DFT results

Formula  Space group  Method  Result
Cs2AgYCl6  Fm-3m  r2SCAN+rVV10  calculated minimum vertical gap between the valence and conduction bands 4.58 eV
Ce4CmO9  Imm2  HSE06 hybrid DFT  calculated minimum vertical gap between the valence and conduction bands 0.41 eV
Rb2HgPdF6  Fm-3m  HSE06 hybrid DFT  calculated minimum vertical gap between the valence and conduction bands 2.72 eV
ordered W0.75Mo0.25Se2  P-6m2  GW (G₀W₀@r2SCAN)  calculated minimum vertical gap between the valence and conduction bands 1.71 eV; quasiparticle weight at the valence band maximum 0.76; Z_CBM 0.76; calculated band gap with SOC 1.32 eV; calculated minimum direct band gap with spin-orbit coupling 1.50 eV
Sr12Al14O33  I-4  HSE06 hybrid DFT  calculated minimum vertical gap between the valence and conduction bands 2.84 eV; calculated band gap with SOC 2.83 eV
Na3Ca3IO8  R-3m  HSE06 hybrid DFT  calculated minimum vertical gap between the valence and conduction bands 2.57 eV; calculated band gap with SOC 2.56 eV; calculated minimum direct band gap with spin-orbit coupling 2.56 eV
RbZnRhF6  Imma  HSE06 hybrid DFT  calculated minimum vertical gap between the valence and conduction bands 3.66 eV; calculated band gap with SOC 3.60 eV
ordered ZrBr1.5Cl0.5  Pmn21  HSE06 hybrid DFT  calculated minimum vertical gap between the valence and conduction bands 1.03 eV; calculated band gap with SOC 1.01 eV
Cr2VMoO6  R3  HSE06 hybrid DFT  calculated minimum vertical gap between the valence and conduction bands 2.36 eV
KAs4O6Cl  P6/mmm  HSE06 hybrid DFT  calculated minimum vertical gap between the valence and conduction bands 4.84 eV; calculated band gap with SOC 4.67 eV
Mg4As2O  I4/mmm  HSE06 hybrid DFT  calculated minimum vertical gap between the valence and conduction bands 2.22 eV; calculated band gap with SOC 1.75 eV
Ca3FeAlHf2SiO12  I-42d  r2SCAN+U  calculated minimum vertical gap between the valence and conduction bands 3.35 eV; calculated band gap with SOC 3.34 eV
Sr8N4S  F-43m  HSE06 hybrid DFT  calculated minimum vertical gap between the valence and conduction bands 1.06 eV; calculated band gap with SOC 1.06 eV
La2Fe2O3S2  I4/mmm  GW (G₀W₀@r2SCAN)  calculated minimum vertical gap between the valence and conduction bands 1.32 eV; calculated band gap with SOC 1.31 eV; quasiparticle weight at the valence band maximum 0.62; Z_CBM 0.66
NaCoPu2N4  Cmcm  HSE06 hybrid DFT  calculated minimum vertical gap between the valence and conduction bands 0.27 eV
FeInF3  I4/mcm  HSE06 hybrid DFT  calculated minimum vertical gap between the valence and conduction bands 2.85 eV